Computed values

hybrid DFT (HSE06) run on orthorhombic cesium diiodobromide(010) slab (space group Pnma, no. 62), 13.1 Å film finished: surface energy = 0.05 J/m2